ωB97M-V//ωB97X-D3(BJ) gives the gas-phase dissociative ionization e⁻ + SnMe2Br → SnMe2⁺ + Br + 2 e⁻ (remark: not checked against measurements) a thermochemical threshold at 0 K of 10.04 eV. ωB97M-V//ωB97X-D3(BJ) gives the gas-phase dissociative electron attachment e⁻ + InMe2(iBu) → InMe2 + iBu⁻ (remark: not checked against measurements) a thermochemical threshold at 0 K of 2.55 eV. ωB97M-V//ωB97X-D3(BJ) gives the gas-phase DI channel e⁻ + (CH2SiH3)2 → 2e⁻ + SiH3CH2CH2SiH2⁺ + H (parent molecule: 1,4-disilabutane) (remark: not checked against measurements) a thermochemical threshold at 0 K of 10.08 eV. PBE0-D3(BJ)//ωB97X-D3(BJ) gives the gas-phase dissociative electron attachment e⁻ + GaMe(SMe) → GaMe + SMe⁻ (remark: not checked against measurements) a thermochemical threshold at 0 K of 0.20 eV. B2GP-PLYP-D3(BJ)//ωB97X-D3(BJ) gives the gas-phase dissociative electron attachment e⁻ + AuCl(CO) → Au(CO)⁻ + Cl (remark: not checked against measurements) a thermochemical threshold at 0 K of 2.96 eV. B2GP-PLYP-D3(BJ)//ωB97X-D3(BJ) predicts that the gas-phase ion-pair formation e⁻ + Sn(OtBu)2 → Sn(OtBu)⁺ + OtBu⁻ + e⁻ (remark: not checked against measurements) has a thermochemical threshold at 0 K of 7.99 eV. B2GP-PLYP-D3(BJ)//ωB97X-D3(BJ) gives the electron-induced breakup of a free Se(SiH3) molecule into atomic selenium, the SiH3⁺ cation and 2 outgoing electrons (remark: not checked against measurements) a thermochemical threshold at 0 K of 11.14 eV. ωB97M-V//ωB97X-D3(BJ) predicts that the Mo(C4H6)⁺ + CO + 2e⁻ channel in electron ionization of gas-phase Mo(C4H6)(CO) (ligand: butadiene) (remark: not checked against measurements) has a thermochemical threshold at 0 K of 7.65 eV. PBE0-D3(BJ)//ωB97X-D3(BJ) gives the gas-phase dissociative ionization e⁻ + BMe2F → BMeF + CH3⁺ + 2 e⁻ (remark: not checked against measurements) a thermochemical threshold at 0 K of 14.40 eV. r2SCAN-D4//ωB97X-D3(BJ) predicts that the gas-phase ion-pair formation e⁻ + Mo(C4H6) → Mo⁻ + 1,3-C4H6⁺ + e⁻ (ligand: butadiene) (remark: not checked against measurements; a ground state's spin is unsure) has a thermochemical threshold at 0 K of 9.40 eV. PBE0-D3(BJ)//ωB97X-D3(BJ) gives O⁻ formation from gaseous IrOF3 by electron-induced ion-pair dissociation, leaving IrF3⁺ (remark: not checked against measurements; includes a large, rough spin-orbit shift; a ground state's spin is unsure) a thermochemical threshold at 0 K of 13.23 eV. ωB97M-V//ωB97X-D3(BJ) gives the gas-phase dissociative ionization e⁻ + GaMe2(AsH3) → GaMe2 + AsH3⁺ + 2 e⁻ (remark: not checked against measurements) a thermochemical threshold at 0 K of 9.86 eV. PBE0-D3(BJ)//ωB97X-D3(BJ) gives the gas-phase ion-pair formation e⁻ + WO(OMe) → W(OMe)⁺ + O⁻ + e⁻ (remark: not checked against measurements) a thermochemical threshold at 0 K of 13.20 eV. CCSD(T)//ωB97X-D3(BJ) predicts that the ionizing collision of an electron with a free CF2ClI molecule producing CF2I + Cl⁺ + 2e has a thermochemical threshold at 0 K of 16.26 eV. CCSD(T)//ωB97X-D3(BJ) gives the gas-phase ion-pair formation e⁻ + RhCl(NH2) → Rh(NH2)⁺ + Cl⁻ + e⁻ (remark: not checked against measurements; a ground state's spin is unsure) a thermochemical threshold at 0 K of 7.48 eV. PBE0-D3(BJ)//ωB97X-D3(BJ) predicts that the gas-phase dissociative ionization e⁻ + As(NMe2) → As⁺ + NMe2 + 2 e⁻ (remark: not checked against measurements; a ground state's spin is unsure; an atom's spin-orbit lowering may be too small) has a thermochemical threshold at 0 K of 12.02 eV.